Formula, Space group, System, Functional, Computed E_gap [eV]
Hg3S2Se, R3, -, PBE+D3, 0.00
BaSrCu2O4, Amm2, -1.6% uniaxial strain along [100], PBE, 0.00
elpasolite Rb2KInF6, -, -, WC, 5.39
WMoSe3Te, P3m1, -, HSE06@PBE, 1.07